First-principles data

compound; space group; functional; remark; c-axis κ_lat at 300 K [W/m-K]
In7P2AsSb4; R3m; DFT-PBEsol; doubtful; 6.439